Formula, Space group, Case, Method, Mean electron effective mass [m_e], observed
Pb2SnTiO6, "I4mm, no. 107", -, GGA-PBEsol, 0.32, -
InGa2N3, P63mc, -1.5% biaxial strain in the (0001) plane, PBE+D3, 0.08, -
gamma-copper iodide, -, "biaxial ε_∥ = -0.75%, (111) plane", GGA-PBEsol, 0.14, "unstrained CuI (F-43m): electron mass = 0.3 m_e (from emission band temperature shift, exciton-electron collision emission)"
HfSi3C4, "P3m1, no. 156", -, r2SCAN+SOC, 0.75, -